RPBE + harmonic transition-state theory on rescaled r2SCAN geometries and vibrations run on titanium carbide (Fm3̄m), diffusion of interstitial S, lowest-energy state has S occupying a C site with that C displaced, S₂ partial pressure 1 bar, assuming dilute solution and no compound (remark: not checked against measurements; the lowest interstitial has a host atom off its site, which may take a high barrier to reach; in the undisturbed crystal it would dissolve less, bind to vacancies much more strongly and perhaps move faster; a lower path may have been missed; reaching this path from the most stable site may cost more) finished: log₁₀[Φ/(atoms m⁻¹ s⁻¹)] at 100 °C = -90.4, log₁₀[Φ/(atoms m⁻¹ s⁻¹)] at 400 °C = -42.4, log₁₀[Φ/(atoms m⁻¹ s⁻¹)] at 800 °C = -20.0
HSE06 run on monoclinic gallium oxide, Fe on the Ga site adjacent to Ge on the Ga site, charge 0, spin 2, on the Ga site with 4 O at a mean 1.84 Å and the Ga site with 6 O at a mean 2.00 Å, about C1 symmetry, nucleus: Fe with 6 O at 2.00 to 2.20 Å, part of the defect and with the most spin (remark: transition-metal guests' couplings missed their lab check; the orbital term is left out, and may be large) finished: isotropic component of the ⁵⁷Fe A tensor = -21.2 MHz, ⁵⁷Fe dipolar hyperfine parameter A_dip (A∥ = A_iso + 2A_dip) = 5.81 MHz
HSE06 run on carbon (Fd3̄m), substitutional Be atom adjacent to a substitutional O atom, charge -1, spin 1/2, about Cs symmetry, nucleus: C with 4 C at 1.48 to 1.55 Å, 1.48 Å from the atom with the most spin, mean of 2 alike finished: ¹³C hyperfine A-tensor eigenvalue closest to zero = -26.5 MHz, principal ¹³C hyperfine coupling constant of intermediate magnitude = -28.9 MHz, principal ¹³C hyperfine coupling constant of largest magnitude = -30.3 MHz, part of the ¹³C hyperfine constant a_iso due to core-electron spin polarization = 3.47 MHz
rev-vdW-DF2//r2SCAN+rVV10 run on bulk crystalline La₂O₃ (P-3m1), etch reaction 1/2 La2O3(s) + 3 HCl(g) + TMEDA(g) → LaCl3(TMEDA)(g) + 1.5 H2O(g) (TMEDA = tetramethylethylenediamine) (remark: only r2SCAN+rVV10 has a lab check's verdict) finished: overall reaction energy per removed atom = -1.55 eV
r2SCAN+rVV10 run on unsupported w-GaN(0001) film (P6_3mc, 10 cation layers), 2×2, +1 N³⁻ on the positive face and −1 N³⁻ on the negative face, per 35 Å² cell (remark: not checked against measurements) finished: polar displacement at the film centre normalised to bulk, projected on the bulk polarisation direction = 98 %, in-plane polar displacement of cations relative to anions at the film centre (magnitude) = 0.000 Å, mid-slab polar offset of cations from anions in the direction of the positive surface = 0.630 Å
HSE06 run on Sn on Ga's site near the interface of amorphous Al2O3 on amorphous InGa3Zn2O8, 0.7 Å into the amorphous InGa3Zn2O8 from interface 1, at a site bonded to 4 O (remark: one site in one model; the glass itself may hold the carrier; includes a wider rearrangement of the stack; not converged with the cell's size; this method missed its lab check; includes rebonding) finished: mass-weighted displacement ΔQ between charge states +1 and -1 = 25.1 amu^½ Å
HSE06 on r2SCAN geometries run on an extra Rh atom in amorphous SiO2 of ordinary density, built by bond switching, mean over cells' lowest sites (remark: not checked against measurements; the glass is a bond-switching model) finished: (+2/+1) level relative to the valence band maximum = 1.57 eV, (+1/0) level relative to the valence band maximum = 4.26 eV, acceptor ionization energy (0/-1) = 5.74 eV
rev-vdW-DF2 run on AlI₄* on Al/Cu-terminated η2-CuAl(001), Miller indices in the b < c < a setting (remark: some starts fell apart, so it may be short-lived) finished: minimum adsorbate–surface Al–Cu distance = 2.35 Å, minimum adsorbate–surface I–Al distance = 2.71 Å, maximum Al-I bond length within the adsorbate = 2.94 Å
HSE06 ΔSCF on r2SCAN geometries run on CuAu-type InGaAs₂, Zn on the Ga site adjacent to the H interstitial, In and Ga in alternate (001) planes (the real alloy is mostly random), charge 0, atom: As with 1 H at 1.52 Å, 1 Ga at 2.46 Å and 2 In at 2.64 Å, 1.5 Å from the defect (remark: such values missed their lab check; one k-point can split like atoms by about 0.3 eV) finished: As 3d core-level shift relative to the perfect crystal = 0.52 eV
r2SCAN with HSE06 band edges + a hydrogenic model with r2SCAN's band mass run on MgZnO₂ (Pmc2₁), Y on the Zn site, ordered alloy (remark: the host's gap may be too narrow; this method missed its lab check) finished: (+1/0) level relative to the valence band maximum = 3.78 eV, donor ionization energy (+1/0) = 0.08 eV
r2SCAN+rVV10 run on H-covered diamond(111), neutral N atom on C's site, in-plane supercell area of 0.88 nm² (remark: a carrier lies partly on the slab's underside; a state is metallic, and so sensitive to the k-mesh; charges from the smooth valence density) finished: Bader charge of the N atom (in the top atomic layer) = -1.03 e, Bader charge of the N atom (in the fourth atomic layer) = -0.91 e, Bader charge of the N atom (in the eighth atomic layer) = -0.90 e
LDA on r2SCAN+rVV10 geometries run on tetragonal P4mm PbZr₀.₅Ti₀.₅O₃(001) ferroelectric capacitor with Pt(001) electrodes under short-circuit boundary conditions, 16 cation planes thick, ending in (Zr,Ti)O2 below and PbO above, ordered alloy, fcc Pt strained to fit the film, abrupt single-domain model, at the top electrode (remark: the same calculation in r2SCAN+rVV10 missed its lab check; includes any change in the interface's bonding) finished: electron barrier with polarization pointing away from the electrode minus that with it pointing toward the electrode = 0.74 eV
HSE06 run on Si2CN4 (Aea2), Ta on C's site (remark: spin-orbit coupling matters here, and is left out; less sure for a partly filled d or f shell; the carriers may be the host's own; a charge may not be stable; the host's gap may be too narrow; this method missed its lab check) finished: (-1/-3) level relative to the valence band maximum = 4.39 eV, (-1/-3) level's depth below the conduction band minimum = 1.39 eV
rev-vdW-DF2 run on amorphous HfO₂ surface carrying 6.7 × 10¹⁴ OH/cm², band of the antisymmetric Hf-O stretch of O bonded to three Hf (mixed with the skeletal bend at Hf bonded to two Cl and four O; Hf-O stretch of O bonded to two Hf; one mode per cell) at the reacting site after the step O-H* + O-HfCl3* → (O)2HfCl2* + HCl (earlier: HfCl4 binds at O-H and loses Cl as HCl), in-plane cell area of 1.2 nm² (remark: one small patch, and a learned potential made the glass; the product may have lower forms) finished: avg. bond length (stretching bonds) = 2.036 Å
CCSD(T)//ωB97X-D3(BJ) run on gas-phase ligand exchange between MoH₂(O)Cl₂ and BH₃ to form MoH₃(O)Cl and BH₂Cl (remark: not checked against measurements) finished: 298 K reaction enthalpy = -11.5 kJ/mol
HSE06 run on 2H-aluminum nitride, Mo on the Al site, charge +1, spin 1, about C3v symmetry, nucleus: Al with 4 N at 1.86 to 1.92 Å, 3.0 Å from the atom with the most spin, mean of 3 alike finished: ²⁷Al quadrupolar coupling constant = 5.96 MHz, EFG asymmetry parameter η = 0.68, spin density integrated over the atom's Voronoi cell = 0.010 electrons, integrated s spin density inside the atomic PAW sphere = 0.003 electrons, integrated p spin density inside the atomic PAW sphere = 0.003 electrons, integrated d spin density inside the atomic PAW sphere = 0.002 electrons
HSE06 ΔSCF on r2SCAN+rVV10 geometries run on zinc-blende ZnS(110), with one H2S for each top Zn, a third of them split into SH and H, surface S atom (bonded to 2 H and Zn; donating an H bond to Br, donating an H bond to S; level with the adsorbate-free surface's top heavy atom) beside reacted HBr (split into Br (on Zn) and H (on S)), coverage 0.82 per nm² (remark: its lab check passed, but had no case like this; the surface is metastable, as it has a lower form; other products may be lower) finished: S 2p3/2 binding energy (referenced to the vacuum level of the adsorbate-free surface, calibrated to one measured line) = 168.46 eV, ΔBE(S 2p3/2) vs. the substrate peak = 2.10 eV
r2SCAN run on copper (Fm3̄m), free-standing 1.14 nm thick (110) film, 9 atomic planes, ordered array of 5.5 F adatoms per nm² on the upper surface, at 300 K, current flow in the [11̄0] direction (remark: not checked against measurements) finished: G_ball/W = 13.4 G₀/nm, ballistic Landauer conductance per cross-sectional area G/A = 0.914 ×10¹⁵ S/m², ballistic conductance per area normalized to the bulk value = 0.778, CRTA conductivity divided by the bulk value at identical τ = 0.594, ballistic conductance ratio G/G_clean (same crystallographic direction) = 0.781
RPBE//r2SCAN+rVV10 run on reconstructed alpha-cristobalite SiO₂(101) slab with NH₂, 2.5 HCl per nm² adsorbed, removal of one surface atom as H2O(g), surface area of 1.63 nm² per cell (remark: not checked against measurements; an upper bound; the surface is metastable, as it has a lower form) finished: energy cost of removal at the easiest site found, with any ligands abstracted from the surface = 2.33 eV
r2SCAN+rVV10//rev-vdW-DF2 run on SiCl₄ on iPr-amd-precovered Co/Si-terminated CoSi(100) (1.3 iPr-amd/nm²), 1.56 nm² cell, iPr-amd: N,N'-diisopropylacetamidinate (remark: the same calculation in rev-vdW-DF2 missed its lab check on clean surfaces; the slab's lower magnetic state isn't used; the clean surface's cell may differ in width) finished: E_ads − E_ads(clean surface), positive if weaker = 0.15 eV
harmonic transition-state theory on r2SCAN+rVV10//rev-vdW-DF2 run on Rh(100) surface reaction Rh(acac)3* → Rh(CH₃C(O)CHC(CH₂)O)(acac)2* + H*, acac: acetylacetonate (remark: the same calculation in rev-vdW-DF2 missed its lab check on barriers) finished: log10 of the forward rate constant in s⁻¹ at 200 °C = 10.1, log10 of the forward rate constant in s⁻¹ at 300 °C = 10.6, log10 of the forward rate constant in s⁻¹ at 400 °C = 10.9, log10 of the reverse rate coefficient in s⁻¹ per surface site at 300 °C, for unit coverages of the reacting species = -10.0, base-10 logarithm of the reactive sticking coefficient at 300 °C = 0.0
HSE06 run on N dangling bond bonded to three Ga in the Al₂SiO₅/GaN(0001) interfacial region, 1.1 Å into the GaN from interface 2, the N face, (000-1), of GaN against Al2SiO5, total charge 0, reaction: N• + H2 → N-H + H (remark: one path at one site in one model; the dangling bond's spin starts on another atom; not checked against measurements) finished: ΔE(∞), reactants and products each at infinite separation = -0.33 eV
rev-vdW-DF2 run on SiH₂CH₃* on Si-terminated TaSi₂(101̄2) precovered by N(CH₃)₂* at 3.9 nm⁻², in-plane cell area 1.53 nm² (remark: this method missed its lab check on clean surfaces; the surface itself rearranges) finished: formation energy taking CH₄(g), SiH₄(g) and H₂(g) as reference states = -0.52 eV, E_ads − E_ads(clean surface), positive if weaker = 0.32 eV
r2SCAN on r2SCAN+rVV10 geometries run on SiOCN (amorphous, 11 at% H, model formula Si₄₀O₄₀N₁₈C₁₀H₁₄), reaction Si-N + CH3OH → Si-OCH3 + H-N of one molecule with one Si-N bond, for a single 1.75 Å bond selected for a low-lying final state, target Si attached to 2 O and 2 N, leaving N 3-fold coordinated by Si at 125° and 126° to the bond (remark: not checked against measurements; the glass is a bond-switching model) finished: E(pre-reaction complex) − E(empty glass) − E(free molecule) = -0.44 eV
harmonic transition-state theory on RPBE//rev-vdW-DF2 run on reaction Hf(CpH)Cl* → HfCl* + CpH* on Hf/N-terminated HfN(100) (remark: DFT didn't follow the whole path) finished: log10 of the forward rate constant in s⁻¹ at 200 °C = -6.8, log10 of the forward rate constant in s⁻¹ at 300 °C = -3.4, log10 of the forward rate constant in s⁻¹ at 400 °C = -1.0, log10 of the reverse rate coefficient in s⁻¹ per surface site at 300 °C, for unit coverages of the reacting species = 7.7
r2SCAN run on Al-substituting S at the [001] symmetric tilt Σ5 (310) grain boundary in CsCl-type IrAl, solute swapped for an Al atom 0.7 Å from the plane of the boundary, one per 0.85 nm² of boundary area (remark: not checked against measurements; the solute relaxes over 1 Å off that site) finished: segregation energy E_seg (zero: solute substituting in bulk IrAl, negative: bound) = -2.57 eV
PBEsol on r2SCAN geometries run on zirconium diboride (P6/mmm), dissolved Sn, element-rich limits at μi = μi(pure element) or where a vacancy formation energy reaches zero, other compounds neglected (remark: the same calculation in r2SCAN missed its lab check; may not be converged with the cell's size; this route is in doubt) finished: equilibrium activation energy for diffusion by the Zr vacancy mechanism, relative to its most stable site (Zr-rich limit) = 11.81 eV, equilibrium activation energy Q for diffusion via Zr vacancies in the B-rich limit, measured from its lowest-energy site = 7.25 eV
RPBE on rescaled r2SCAN geometries run on zirconium nitride (Fm3̄m), cleavage on the (111) plane, stepped fracture surface, in-plane cell vectors of 6.49 and 6.49 Å at 60° to each other (remark: not checked against measurements) finished: relaxed cleavage energy (sum over both faces, most stable structure found in r2SCAN) = 4.20 J m⁻²
LAK on r2SCAN geometries run on a-In-Ga-O (cation ratio In:Ga = 2:1), O atom (bonded to 2 In and 2 Ga; 3.54 Å from the defect) at interstitial H (charge -1; as H on metal; nearest metals In at 1.8 Å, In at 2.0 Å, In at 2.1 Å, Ga at 3.2 Å and In at 3.5 Å) (remark: such values missed their lab check; a learned potential made the glass; usually not the lowest form at this charge) finished: C_Q (e²qQ/h) of ¹⁷O = 3.07 MHz
rev-vdW-DF2 run on AlCl₂F(ads) → AlClF(ads) + Cl(ads) on Al-terminated D023-ZrAl₃(110) (remark: this method missed its lab check) finished: barrier height from the adsorbed reactant to the transition state = 0.21 eV, apparent activation energy relative to the gas-phase reactant = -2.10 eV
ωB97X-D3(BJ) run on the transition state of the gas-phase protolysis GaClF2 + HCl → GaCl2F + HF, singlet path finished: length of the breaking Ga–F bond = 1.86 Å, Mayer bond index of the breaking Ga···F bond = 0.69, length of the breaking H–Cl bond = 1.44 Å, Mayer bond index of the breaking H···Cl bond = 0.66, length of the developing gallium–chlorine bond = 2.38 Å, Mayer's bond order for the nascent gallium-chlorine bond = 0.56
rev-vdW-DF2 run on Ru(0001), with a quarter layer of O in hcp hollows (2×2), band of the symmetric C-H stretch of CH3 bonded to C (one mode per cell) at the reacting site after the step ZnEt2 → ZnEt* + Et*, 1.0 nm² cell (remark: not checked against measurements; the product may have lower forms) finished: IIR per cell (E ⊥ surface) = 9.5 km/mol